Crystal & Symmetry & Functional & net spin moment [μB/atom] \\
\hline
AsS3Sb & C2 & r²SCAN+rVV10 & 0.00 \\